Relaxed structures from a DFT study of RuCp2 adsorbed on AlN(0001), with three F for every four top Al atoms

They can include metastable forms and reference structures, such as a clean host or a free molecule. Learned potentials proposed many of the starting structures, and made any amorphous part.

A slab (Al48C10F9H19N48Ru), relaxed in r2SCAN+rVV10 with the first 57 atoms held:
135
Lattice="10.7517 0 0 -5.3759 9.3113 0 0 0 32" pbc="T T F"
H 1.787 0.009 5
H -0.885 1.552 5
H 1.787 3.095 5
H 7.163 3.113 5
H 4.49 4.655 5
H 1.787 6.216 5
H 7.163 6.198 5
H -0.885 7.759 5
H 1.787 9.302 5
N 7.169 0.002 6.022
N 4.48 1.552 6.022
N 9.854 1.552 6.023
N 1.793 3.105 6.023
N 7.169 3.102 6.022
N -0.896 4.656 6.022
N 4.478 4.656 6.023
N -3.583 6.209 6.022
N 1.793 6.206 6.023
N -0.898 7.759 6.023
N 4.48 7.759 6.022
N -3.583 9.309 6.023
Al 3.621 0.064 6.586
Al 0.896 1.552 6.617
Al 6.199 1.552 6.586
Al 3.621 3.04 6.586
Al -1.755 3.167 6.586
Al 0.823 4.655 6.586
Al 6.272 4.656 6.617
Al -1.755 6.144 6.586
Al 3.621 6.271 6.586
Al 0.896 7.759 6.617
Al 6.199 7.759 6.586
Al 3.621 9.248 6.586
N 3.584 0 8.481
N 8.96 0 8.481
N 0.896 1.552 8.481
N 6.272 1.552 8.481
N -1.792 3.104 8.481
N 3.584 3.104 8.481
N 0.896 4.656 8.481
N 6.272 4.656 8.481
N -1.792 6.207 8.481
N 3.584 6.207 8.481
N -4.48 7.759 8.481
N 0.896 7.759 8.481
Al 1.792 0 9.069
Al 7.168 0 9.069
Al -0.896 1.552 9.069
Al 4.48 1.552 9.069
Al 1.792 3.104 9.069
Al 7.168 3.104 9.069
Al -0.896 4.656 9.069
Al 4.48 4.656 9.069
Al -3.584 6.207 9.069
Al 1.792 6.207 9.069
Al -0.896 7.759 9.069
Al 4.48 7.759 9.069
N 1.786 0.003 10.948
N -0.893 1.551 10.939
N 1.802 3.113 10.945
N 7.133 3.102 10.926
N -0.884 4.653 10.934
N 4.467 1.543 10.95
N 4.483 4.662 10.952
N -3.577 6.203 10.961
N 1.793 6.21 10.958
N -0.89 7.755 10.966
N 4.477 7.772 10.966
N 1.805 9.304 10.963
Al 8.933 3.105 11.482
Al -1.775 6.184 11.549
Al 3.573 -0.001 11.57
Al 8.971 0.017 11.617
Al 6.257 1.536 11.561
Al 0.901 1.571 11.553
Al 3.592 3.107 11.587
Al 0.904 4.653 11.581
Al 6.263 4.652 11.569
Al 3.59 6.212 11.585
Al 0.91 7.758 11.584
Al 6.267 7.764 11.563
N 8.872 3.119 13.305
N 6.242 1.52 13.426
N 0.905 1.595 13.41
N 8.998 0.068 13.547
N 3.615 3.107 13.464
N 0.893 4.649 13.472
N 6.289 4.666 13.46
N -1.753 6.141 13.456
N 3.596 6.222 13.458
N -4.465 7.748 13.451
N 0.895 7.755 13.476
N -1.823 9.275 13.466
Al -3.555 6.207 13.937
Al 1.737 0.037 14.04
Al -0.865 1.703 14.017
Al 7.134 3.062 13.996
Al -0.878 4.509 14.037
Al -0.899 7.729 13.961
Al 7.166 0.018 14.116
Al 4.472 1.536 14.089
Al 1.828 3.11 14.121
Al 4.487 4.669 14.118
Al 1.819 6.196 14.083
Al 4.489 7.766 14.125
F -0.56 2.94 15.32
F 1.428 0.185 15.68
F 4.457 1.295 15.738
F 7.31 2.875 15.652
F 1.869 6.163 15.746
F 2.01 3.193 15.767
F 4.766 4.73 15.755
F 4.638 7.693 15.779
F 1.722 9.194 15.774
C -2.985 6.673 16.223
C -1.965 7.718 16.21
H -2.135 8.784 16.233
H 6.696 6.857 16.345
C -0.666 7.083 16.277
C -2.297 5.402 16.393
C -0.875 5.652 16.381
H 0.289 7.593 16.359
H 7.975 4.435 16.479
H -0.081 4.931 16.546
Ru -1.815 6.665 18.063
H -2.313 9.096 19.555
H 6.617 7.119 19.732
C -2.1 8.05 19.712
H 0.138 7.987 19.739
C -3.064 7.002 19.81
C -0.802 7.462 19.81
H 7.937 4.79 20.046
H -0.169 5.329 20.043
C -2.365 5.766 19.965
C -0.965 6.053 19.967

A slab (Al48C10F9H19N48Ru), relaxed in r2SCAN+rVV10 with the first 57 atoms held:
135
Lattice="10.7517 0 0 -5.3759 9.3113 0 0 0 32" pbc="T T F"
H 1.787 0.009 5
H -0.885 1.552 5
H 1.787 3.095 5
H 7.163 3.113 5
H 4.49 4.655 5
H 1.787 6.216 5
H 7.163 6.198 5
H -0.885 7.759 5
H 1.787 9.302 5
N 7.169 0.002 6.022
N 4.48 1.552 6.022
N 9.854 1.552 6.023
N 1.793 3.105 6.023
N 7.169 3.102 6.022
N -0.896 4.656 6.022
N 4.478 4.656 6.023
N -3.583 6.209 6.022
N 1.793 6.206 6.023
N -0.898 7.759 6.023
N 4.48 7.759 6.022
N -3.583 9.309 6.023
Al 3.621 0.064 6.586
Al 0.896 1.552 6.617
Al 6.199 1.552 6.586
Al 3.621 3.04 6.586
Al -1.755 3.167 6.586
Al 0.823 4.655 6.586
Al 6.272 4.656 6.617
Al -1.755 6.144 6.586
Al 3.621 6.271 6.586
Al 0.896 7.759 6.617
Al 6.199 7.759 6.586
Al 3.621 9.248 6.586
N 3.584 0 8.481
N 8.96 0 8.481
N 0.896 1.552 8.481
N 6.272 1.552 8.481
N -1.792 3.104 8.481
N 3.584 3.104 8.481
N 0.896 4.656 8.481
N 6.272 4.656 8.481
N -1.792 6.207 8.481
N 3.584 6.207 8.481
N -4.48 7.759 8.481
N 0.896 7.759 8.481
Al 1.792 0 9.069
Al 7.168 0 9.069
Al -0.896 1.552 9.069
Al 4.48 1.552 9.069
Al 1.792 3.104 9.069
Al 7.168 3.104 9.069
Al -0.896 4.656 9.069
Al 4.48 4.656 9.069
Al -3.584 6.207 9.069
Al 1.792 6.207 9.069
Al -0.896 7.759 9.069
Al 4.48 7.759 9.069
N 4.481 1.539 10.943
N 9.851 1.552 10.941
N 7.151 3.107 10.944
N -0.903 4.656 10.942
N 4.484 4.669 10.941
N 1.794 6.221 10.947
N -3.582 9.304 10.947
N 1.795 3.102 10.979
N -3.58 6.207 10.953
N -0.89 7.754 10.957
N 4.483 7.766 10.958
N 1.796 9.308 10.953
Al 0.881 1.519 11.527
Al 3.632 3.104 11.526
Al 8.94 3.104 11.54
Al 0.88 4.689 11.519
Al 8.958 0 11.585
Al 6.27 1.543 11.575
Al 6.27 4.665 11.582
Al -1.794 6.208 11.585
Al 3.588 6.219 11.586
Al 0.898 7.768 11.597
Al 6.274 7.752 11.591
Al -1.788 9.301 11.587
N 6.252 1.542 13.443
N 0.888 1.553 13.417
N 3.609 3.105 13.412
N 8.927 3.104 13.408
N 0.889 4.658 13.412
N 6.252 4.667 13.448
N 8.979 0.036 13.473
N -1.774 6.174 13.472
N 3.583 6.227 13.464
N -4.466 7.758 13.47
N 0.909 7.763 13.473
N -1.794 9.292 13.465
Al 1.818 3.106 13.651
Al -0.907 1.595 14.025
Al 7.122 3.104 14.044
Al -0.906 4.615 14.024
Al 7.17 0.015 14.103
Al 4.478 1.535 14.092
Al 4.477 4.674 14.094
Al 1.804 6.221 14.084
Al 7.17 6.195 14.102
Al -0.885 7.743 14.109
Al 4.492 7.777 14.106
Al -3.572 9.299 14.085
F 1.652 0.258 15.732
F 4.326 1.606 15.743
F 7.169 3.101 15.701
F 4.321 4.603 15.745
F 1.654 5.955 15.731
F 7.253 0.07 15.76
F -3.503 6.145 15.759
F -0.896 7.618 15.764
F 4.482 7.898 15.762
H 0.404 1.777 15.914
H 0.4 4.448 15.928
C -0.544 2.353 16.031
C -0.555 3.874 16.019
C -1.386 4.268 17.142
C 9.386 1.958 17.157
H 9.164 0.93 17.406
H -1.628 5.295 17.376
H 2.982 1.826 17.507
H 2.953 4.497 17.495
Ru 0.372 3.136 17.842
C 8.878 3.113 17.79
C 2.437 2.448 18.205
C 2.422 3.87 18.199
H 8.205 3.113 18.633
C 1.561 1.998 19.242
C 1.538 4.312 19.232
H 1.351 0.969 19.487
H 1.307 5.339 19.467
C 1.015 3.153 19.89
H 0.322 3.15 20.716

A slab (Al48C10F9H19N48Ru), relaxed in r2SCAN+rVV10 with the first 57 atoms held:
135
Lattice="10.7517 0 0 -5.3759 9.3113 0 0 0 32" pbc="T T F"
H 1.787 0.009 5
H -0.885 1.552 5
H 1.787 3.095 5
H 7.163 3.113 5
H 4.49 4.655 5
H 1.787 6.216 5
H 7.163 6.198 5
H -0.885 7.759 5
H 1.787 9.302 5
N 7.169 0.002 6.022
N 4.48 1.552 6.022
N 9.854 1.552 6.023
N 1.793 3.105 6.023
N 7.169 3.102 6.022
N -0.896 4.656 6.022
N 4.478 4.656 6.023
N -3.583 6.209 6.022
N 1.793 6.206 6.023
N -0.898 7.759 6.023
N 4.48 7.759 6.022
N -3.583 9.309 6.023
Al 3.621 0.064 6.586
Al 0.896 1.552 6.617
Al 6.199 1.552 6.586
Al 3.621 3.04 6.586
Al -1.755 3.167 6.586
Al 0.823 4.655 6.586
Al 6.272 4.656 6.617
Al -1.755 6.144 6.586
Al 3.621 6.271 6.586
Al 0.896 7.759 6.617
Al 6.199 7.759 6.586
Al 3.621 9.248 6.586
N 3.584 0 8.481
N 8.96 0 8.481
N 0.896 1.552 8.481
N 6.272 1.552 8.481
N -1.792 3.104 8.481
N 3.584 3.104 8.481
N 0.896 4.656 8.481
N 6.272 4.656 8.481
N -1.792 6.207 8.481
N 3.584 6.207 8.481
N -4.48 7.759 8.481
N 0.896 7.759 8.481
Al 1.792 0 9.069
Al 7.168 0 9.069
Al -0.896 1.552 9.069
Al 4.48 1.552 9.069
Al 1.792 3.104 9.069
Al 7.168 3.104 9.069
Al -0.896 4.656 9.069
Al 4.48 4.656 9.069
Al -3.584 6.207 9.069
Al 1.792 6.207 9.069
Al -0.896 7.759 9.069
Al 4.48 7.759 9.069
N 1.786 0 10.943
N 1.783 3.1 10.943
N 4.488 4.649 10.945
N 1.795 6.213 10.943
N 7.169 6.197 10.945
N -0.889 7.765 10.943
N 4.484 7.753 10.947
N 7.166 0.003 10.96
N -0.898 1.555 10.96
N 4.476 1.554 10.955
N 7.171 3.099 10.966
N -0.896 4.659 10.956
Al 3.593 9.296 11.54
Al 0.902 1.549 11.567
Al 6.256 1.552 11.563
Al -1.785 3.117 11.566
Al 3.57 3.11 11.571
Al 0.903 4.662 11.569
Al 6.271 4.657 11.575
Al -1.791 6.221 11.572
Al 3.588 6.196 11.569
Al -4.471 7.75 11.568
Al 0.895 7.752 11.566
Al -1.801 9.308 11.569
N 3.559 0.001 13.435
N 0.871 1.542 13.446
N 3.544 3.114 13.438
N 0.909 4.678 13.435
N -1.781 6.244 13.439
N 3.599 6.183 13.435
N -4.463 7.733 13.434
N 0.915 7.774 13.446
N 3.595 9.291 13.437
N 6.255 1.547 13.487
N -1.782 3.115 13.495
N 6.286 4.627 13.457
Al 9.856 1.535 13.965
Al 7.167 3.099 13.995
Al 1.804 9.302 13.96
Al 4.396 1.56 14.062
Al 1.761 3.113 14.09
Al 4.474 4.635 14.088
Al -0.859 4.731 14.065
Al -3.564 6.198 14.089
Al 1.816 6.21 14.08
Al 4.518 7.699 14.052
Al -0.89 7.79 14.089
Al -3.597 9.292 14.08
F 1.583 0.019 15.731
F 4.244 1.636 15.716
F 1.443 3.056 15.722
F 4.617 4.507 15.737
F -0.827 4.904 15.719
F 7.237 5.996 15.736
F 1.891 6.404 15.73
F 4.54 7.691 15.714
F -0.686 8.038 15.722
C 7.976 0.25 16.218
C 9.225 1.02 16.224
H 10.223 0.584 16.308
H 2.539 8.474 16.28
H 5.833 0.928 16.418
C 6.883 1.179 16.363
C 8.88 2.414 16.388
C 7.428 2.53 16.354
H -1.179 3.241 16.45
H 6.864 3.436 16.583
Ru 8.143 1.336 18.071
H 10.263 0.156 19.647
H 2.507 8.219 19.623
C 9.301 0.629 19.771
C 2.662 9.278 19.759
H 5.953 0.777 19.895
C 7.016 0.957 19.893
C 9.065 2.032 19.917
H -0.934 2.804 19.94
C 7.654 2.23 19.996
H 7.154 3.184 20.077

A slab (Al48C10F9H19N48Ru), relaxed in r2SCAN+rVV10 with the first 57 atoms held:
135
Lattice="10.7517 0 0 -5.3759 9.3113 0 0 0 32" pbc="T T F"
H 1.787 0.009 5
H -0.885 1.552 5
H 1.787 3.095 5
H 7.163 3.113 5
H 4.49 4.655 5
H 1.787 6.216 5
H 7.163 6.198 5
H -0.885 7.759 5
H 1.787 9.302 5
N 7.169 0.002 6.022
N 4.48 1.552 6.022
N 9.854 1.552 6.023
N 1.793 3.105 6.023
N 7.169 3.102 6.022
N -0.896 4.656 6.022
N 4.478 4.656 6.023
N -3.583 6.209 6.022
N 1.793 6.206 6.023
N -0.898 7.759 6.023
N 4.48 7.759 6.022
N -3.583 9.309 6.023
Al 3.621 0.064 6.586
Al 0.896 1.552 6.617
Al 6.199 1.552 6.586
Al 3.621 3.04 6.586
Al -1.755 3.167 6.586
Al 0.823 4.655 6.586
Al 6.272 4.656 6.617
Al -1.755 6.144 6.586
Al 3.621 6.271 6.586
Al 0.896 7.759 6.617
Al 6.199 7.759 6.586
Al 3.621 9.248 6.586
N 3.584 0 8.481
N 8.96 0 8.481
N 0.896 1.552 8.481
N 6.272 1.552 8.481
N -1.792 3.104 8.481
N 3.584 3.104 8.481
N 0.896 4.656 8.481
N 6.272 4.656 8.481
N -1.792 6.207 8.481
N 3.584 6.207 8.481
N -4.48 7.759 8.481
N 0.896 7.759 8.481
Al 1.792 0 9.069
Al 7.168 0 9.069
Al -0.896 1.552 9.069
Al 4.48 1.552 9.069
Al 1.792 3.104 9.069
Al 7.168 3.104 9.069
Al -0.896 4.656 9.069
Al 4.48 4.656 9.069
Al -3.584 6.207 9.069
Al 1.792 6.207 9.069
Al -0.896 7.759 9.069
Al 4.48 7.759 9.069
N 1.78 0.009 10.944
N 7.147 0.008 10.949
N 4.47 1.564 10.935
N 1.807 6.208 10.948
N -0.881 7.726 10.915
N -0.891 1.55 10.958
N 1.789 3.105 10.955
N 7.161 3.102 10.962
N -0.897 4.642 10.951
N 4.488 4.66 10.957
N -3.59 6.218 10.967
N 4.493 7.765 10.969
Al 8.938 0 11.536
Al -1.777 9.285 11.46
Al 0.902 1.563 11.575
Al 6.243 1.56 11.585
Al 3.58 3.116 11.573
Al 8.954 3.1 11.577
Al 0.896 4.664 11.578
Al 6.276 4.658 11.597
Al -1.788 6.191 11.571
Al 3.594 6.21 11.582
Al 0.897 7.747 11.561
Al -4.464 7.776 11.605
N -1.75 9.228 13.272
N 8.905 0.002 13.412
N 0.901 4.681 13.447
N -1.783 6.173 13.442
N 0.895 7.743 13.422
N 0.902 1.565 13.488
N 6.169 1.558 13.488
N 3.574 3.119 13.462
N 8.955 3.059 13.468
N 6.29 4.658 13.472
N 3.623 6.235 13.475
N -4.441 7.835 13.556
Al 1.945 0.094 14.023
Al 4.331 1.491 13.981
Al 9.849 1.51 13.968
Al -0.888 7.724 14.013
Al 4.48 7.809 14.014
Al 1.712 9.309 14.04
Al 7.145 3.089 14.108
Al 1.791 3.16 14.117
Al -0.889 4.634 14.091
Al 4.503 4.662 14.096
Al -3.547 6.197 14.104
Al 1.802 6.221 14.084
F 2.988 1.087 15.28
F 7.07 0.053 15.711
F -0.905 4.494 15.744
F 1.923 6.42 15.737
F -1.043 7.975 15.654
F 7.245 2.91 15.764
F 1.71 3.318 15.77
F 4.534 4.693 15.759
F -3.522 6.216 15.764
H 8.998 1.342 16.04
H 3.333 7.973 16.04
C 9.859 0.65 16.089
C 4.311 8.472 16.108
C 0.322 0.935 16.828
C 5.413 7.935 16.881
H 0.753 1.918 16.953
H 5.586 6.886 17.056
C -4.484 9.009 17.251
H -3.553 8.905 17.786
Ru 4.222 9.281 18.096
H 7.229 1.597 18.384
H 1.55 8.246 18.455
C 7.831 0.911 18.962
C 2.295 8.808 19
C 8.985 1.249 19.736
C 3.347 8.263 19.8
H 9.376 2.243 19.885
H 3.505 7.216 20.009
C 9.534 0.036 20.259
H 5.034 9.265 20.884

A slab (Al48F9H9N48), relaxed in r2SCAN+rVV10 with the first 57 atoms held:
114
Lattice="10.7517 0 0 -5.3759 9.3113 0 0 0 28" pbc="T T F"
H 1.787 0.009 5
H -0.885 1.552 5
H 1.787 3.095 5
H 7.163 3.113 5
H 4.49 4.655 5
H 1.787 6.216 5
H 7.163 6.198 5
H -0.885 7.759 5
H 1.787 9.302 5
N 7.169 0.002 6.022
N 4.48 1.552 6.022
N 9.854 1.552 6.023
N 1.793 3.105 6.023
N 7.169 3.102 6.022
N -0.896 4.656 6.022
N 4.478 4.656 6.023
N -3.583 6.209 6.022
N 1.793 6.206 6.023
N -0.898 7.759 6.023
N 4.48 7.759 6.022
N -3.583 9.309 6.023
Al 3.621 0.064 6.586
Al 0.896 1.552 6.617
Al 6.199 1.552 6.586
Al 3.621 3.04 6.586
Al -1.755 3.167 6.586
Al 0.823 4.655 6.586
Al 6.272 4.656 6.617
Al -1.755 6.144 6.586
Al 3.621 6.271 6.586
Al 0.896 7.759 6.617
Al 6.199 7.759 6.586
Al 3.621 9.248 6.586
N 3.584 0 8.481
N 8.96 0 8.481
N 0.896 1.552 8.481
N 6.272 1.552 8.481
N -1.792 3.104 8.481
N 3.584 3.104 8.481
N 0.896 4.656 8.481
N 6.272 4.656 8.481
N -1.792 6.207 8.481
N 3.584 6.207 8.481
N -4.48 7.759 8.481
N 0.896 7.759 8.481
Al 1.792 0 9.069
Al 7.168 0 9.069
Al -0.896 1.552 9.069
Al 4.48 1.552 9.069
Al 1.792 3.104 9.069
Al 7.168 3.104 9.069
Al -0.896 4.656 9.069
Al 4.48 4.656 9.069
Al -3.584 6.207 9.069
Al 1.792 6.207 9.069
Al -0.896 7.759 9.069
Al 4.48 7.759 9.069
N -0.855 1.54 10.942
N 1.793 3.107 10.944
N 7.14 3.106 10.92
N -0.924 4.655 10.907
N 4.45 4.661 10.944
N 1.788 6.207 10.938
N 7.187 0.025 10.968
N 4.481 1.541 10.979
N -3.589 6.215 10.959
N -0.872 7.747 10.963
N 4.467 7.759 10.977
N -3.562 9.308 10.973
Al 8.948 3.09 11.463
Al 0.858 4.659 11.521
Al 6.233 4.651 11.503
Al -1.78 6.193 11.547
Al 8.981 0.019 11.608
Al 0.938 1.56 11.589
Al 6.272 1.566 11.608
Al 3.577 3.101 11.592
Al 3.554 6.205 11.623
Al 0.938 7.765 11.569
Al 6.257 7.776 11.568
Al -1.763 9.286 11.618
N 8.908 3.044 13.275
N 0.733 4.649 13.347
N 6.21 4.673 13.357
N 1 7.779 13.427
N 9.036 0.077 13.524
N 0.998 1.575 13.494
N 6.293 1.624 13.525
N 3.563 3.098 13.474
N -1.813 6.162 13.461
N 3.511 6.202 13.525
N 6.265 7.752 13.472
N -1.711 9.213 13.532
Al 7.138 6.175 13.801
Al -0.802 1.685 13.97
Al 7.203 3.227 13.972
Al -0.754 7.616 14.02
Al 7.211 0.04 14.091
Al 4.482 1.55 14.13
Al 1.775 3.258 14.063
Al -1.011 4.506 14.115
Al 4.44 4.652 14.126
Al 1.665 6.087 14.147
Al 4.454 7.758 14.128
Al -3.53 9.289 14.113
F -0.346 3.019 15.267
F 8.066 4.295 15.251
F 2.155 4.573 15.331
F 0.038 6.45 15.306
F 4.953 4.568 15.708
F 1.771 9.291 15.75
F 4.377 1.555 15.781
F 4.475 7.717 15.782
F -3.599 9.231 15.768
